Calculated properties

Crystal, Space group, System, Functional, Remark, Result
sapphire (Al2O3), -, "Co_Al, charge -2, spin 1, about C3 symmetry, nucleus: O with 3 Al at 1.78 to 1.90 Å and 1 Co at 2.18 Å, 2.18 Å from the atom with the most spin, mean of 3 alike", r²SCAN on HSE06 geometries, -, quadrupolar coupling constant χ of oxygen-17 2.47 MHz; spin density integrated over the atom's Voronoi cell 0.027 electrons
HfZrO4, Pc, "Sr on Hf's site next to W on Hf's site, polar orthorhombic phase, Hf and Zr in alternate (001) planes, charge -2, spin 1, about C1 symmetry, nucleus: O with 1 W at 2.07 Å, 1 Hf at 2.13 Å and 1 Zr at 2.15 Å, 2.07 Å from the atom with the most spin", PBEsol on HSE06 geometries, "the sign means little, as η is near 1", quadrupolar coupling constant χ of oxygen-17 2.41 MHz
periclase (MgO), -, "nearest-neighbor B_Mg–Ti_Mg pair, charge 0, spin 3/2, about C1 symmetry, nucleus: O with 1 B at 1.54 Å and 5 Mg at 2.08 to 2.33 Å, 4.44 Å from the atom with the most spin", r²SCAN on HSE06 geometries, a state with opposed spins is lower; the ground state is unsure, quadrupolar coupling constant χ of oxygen-17 -4.16 MHz; spin density integrated over the atom's Voronoi cell 0.043 electrons
monoclinic ZrO2, -, "nearest-neighbor Ge_Zr–Si_Zr pair, charge -1, spin 1/2, about C1 symmetry, nucleus: O with 1 Ge at 1.87 Å and 2 Zr at 2.09 to 2.13 Å, 1.87 Å from the atom with the most spin", r²SCAN on HSE06 geometries, this charge is never the stable one, quadrupolar coupling constant χ of oxygen-17 -2.78 MHz; spin density integrated over the atom's Voronoi cell 0.055 electrons
hafnon (HfSiO4), -, "Ti_Hf, charge -1, spin 1/2, about D2d symmetry, nucleus: O with 1 Si at 1.63 Å and 2 Hf at 2.11 to 2.25 Å, 4.35 Å from the atom with the most spin, mean of 8 alike", r²SCAN on HSE06 geometries, "the sign means little, as η is near 1", quadrupolar coupling constant χ of oxygen-17 -2.65 MHz
wurtzite ZnO, -, "nearest-neighbor Ag_Zn–Mg_Zn pair, charge +1, spin 1, about C1 symmetry, nucleus: O with 1 Mg at 1.93 Å, 2 Zn at 1.98 to 2.00 Å and 1 Ag at 2.09 Å, 2.09 Å from the atom with the most spin", DD-PBE0 on HSE06 geometries, "the sign means little, as η is near 1", quadrupolar coupling constant χ of oxygen-17 3.12 MHz
monoclinic HfO2, P21/c, "interstitial Rh, charge 0, spin 1/2, about C1 symmetry, nucleus: O with 3 Hf at 2.09 to 2.15 Å and 1 Rh at 2.17 Å, 2.17 Å from the atom with the most spin", r²SCAN on HSE06 geometries, this charge is never the stable one, quadrupolar coupling constant χ of oxygen-17 -2.50 MHz; spin density integrated over the atom's Voronoi cell 0.057 electrons
rutile (TiO2), -, "Ru_Ti, charge -1, spin 1/2, about D2h symmetry, nucleus: O with 3 Ti at 1.93 to 2.01 Å, 4.08 Å from the atom with the most spin, mean of 8 alike", r²SCAN on HSE06 geometries, -, quadrupolar coupling constant χ of oxygen-17 1.39 MHz; spin density integrated over the atom's Voronoi cell 0.002 electrons
β-Ga2O3, No. 12, "nearest-neighbor Al_Ga–Ti_Ga pair, charge 0, spin 1/2, on the Ga site with 6 O at a mean 2.00 Å and the Ga site with 6 O at a mean 2.00 Å, about C1 symmetry, nucleus: O with 2 Ga at 1.82 to 1.93 Å and 1 Ti at 2.01 Å, 2.01 Å from the atom with the most spin", DD-PBE0 on HSE06 geometries, "the sign means little, as η is near 1", quadrupolar coupling constant χ of oxygen-17 -3.87 MHz
C-type Y2O3, -, "nearest-neighbor Zr_Y–Vac_O pair, charge 0, spin 1/2, on the Y site with 6 O at a mean 2.28 Å, about C1 symmetry, nucleus: O with 1 Zr at 2.14 Å and 3 Y at 2.24 to 2.30 Å, 2.14 Å from the atom with the most spin", r²SCAN on HSE06 geometries, "the sign means little, as η is near 1", quadrupolar coupling constant χ of oxygen-17 -1.32 MHz
rutile GeO2, P42/mnm, "Pd on Ge's site, charge -1, spin 1/2, about C2h symmetry, nucleus: O with 3 Ge at 1.84 to 1.90 Å, 4.4 Å from the atom with the most spin, mean of 2 alike", r²SCAN on HSE06 geometries, -, quadrupolar coupling constant χ of oxygen-17 7.41 MHz; spin density integrated over the atom's Voronoi cell 0.013 electrons
alpha-quartz SiO2, P3221, "N on O's site next to interstitial Li, charge -1, spin 1/2, about C1 symmetry, nucleus: O with 2 Si at 1.60 to 1.74 Å and 1 Li at 1.85 Å, 1.74 Å from the atom with the most spin", r²SCAN on HSE06 geometries, this charge is never the stable one, quadrupolar coupling constant χ of oxygen-17 -4.60 MHz; spin density integrated over the atom's Voronoi cell 0.117 electrons